DFT results

Q: What does ωB97M-V//ωB97X-D3(BJ) give for gaseous BCl2(NEtMe) (name: dichloro(ethylmethylamino)borane)?
A: The first vertical ionization energy is 9.43 eV.

Task: estimate the CCSD(T)//ωB97X-D3(BJ) result for gaseous thiophene.
Answer: first vertical ionization energy 9.12 eV and adiabatic ionisation potential (AIP) 8.84 eV

Q: What does PBE0-D3(BJ)//ωB97X-D3(BJ) give for gaseous ScCl3(OH2) (name: aquatrichloroscandium) (remark: not checked against measurements)?
A: The first vertical ionization energy is 10.60 eV, the adiabatic ionisation potential (AIP) is 10.00 eV, the EA (vertical) is 0.64 eV, the adiabatic electron affinity is 1.03 eV and the vertical detachment energy of the anion is 1.79 eV.

Q: What does B2GP-PLYP-D3(BJ)//ωB97X-D3(BJ) give for gaseous H3PO3 (name: phosphonic acid)?
A: The first vertical ionization energy is 11.60 eV.

Q: What does B2GP-PLYP-D3(BJ)//ωB97X-D3(BJ) give for gaseous Al(tBu)3 (name: tris(tert-butyl)aluminium)?
A: The first vertical ionization energy is 8.10 eV and the adiabatic ionisation potential (AIP) is 7.42 eV.

Q: What does CCSD(T)//ωB97X-D3(BJ) give for gaseous BCl2(OMe) (name: dichloro(methoxy)borane) (remark: not checked against measurements)?
A: The first vertical ionization energy is 11.59 eV and the adiabatic ionisation potential (AIP) is 11.09 eV.

Q: What does B2GP-PLYP-D3(BJ)//ωB97X-D3(BJ) give for gaseous InH(NEtMe) (name: (ethylmethylamido)hydridoindium) (remark: not checked against measurements)?
A: The first vertical ionization energy is 7.40 eV, the adiabatic ionisation potential (AIP) is 6.20 eV, the EA (vertical) is 1.05 eV, the adiabatic electron affinity is 1.61 eV and the vertical detachment energy of the anion is 1.92 eV.

Q: What does PBE0-D3(BJ)//ωB97X-D3(BJ) give for gaseous ZnMe (name: methylzinc) (remark: not checked against measurements)?
A: The first vertical ionization energy is 7.36 eV, the adiabatic ionisation potential (AIP) is 7.30 eV, the EA (vertical) is 0.67 eV, the adiabatic electron affinity is 0.75 eV and the vertical detachment energy of the anion is 0.78 eV.

Task: estimate the B2GP-PLYP-D3(BJ)//ωB97X-D3(BJ) result for gaseous NiFCl (name: chlorofluoronickel) (remark: not checked against measurements).
Answer: first vertical ionization energy 11.88 eV, EA (vertical) 2.97 eV, adiabatic electron affinity 3.05 eV and vertical detachment energy of the anion 3.20 eV

Task: estimate the B2GP-PLYP-D3(BJ)//ωB97X-D3(BJ) result for gaseous RuI2(CO)3 (name: tricarbonyldiiodoruthenium) (remark: not checked against measurements; includes a large, rough spin-orbit shift).
Answer: first vertical ionization energy 8.23 eV

Task: estimate the CCSD(T)//ωB97X-D3(BJ) result for gaseous HfCl(NH2) (name: amidochlorohafnium) (remark: not checked against measurements; the spin-orbit correction may lower a closed shell slightly too much).
Answer: first vertical ionization energy 7.42 eV, adiabatic ionisation potential (AIP) 7.08 eV, EA (vertical) 0.52 eV and adiabatic electron affinity 0.67 eV

Task: estimate the PBE0-D3(BJ)//ωB97X-D3(BJ) result for gaseous Rh(CO)3(NO) (name: tricarbonyl(nitrosyl)rhodium) (remark: not checked against measurements; the double hybrid and the other functionals disagree).
Answer: first vertical ionization energy 8.85 eV and adiabatic electron affinity 1.63 eV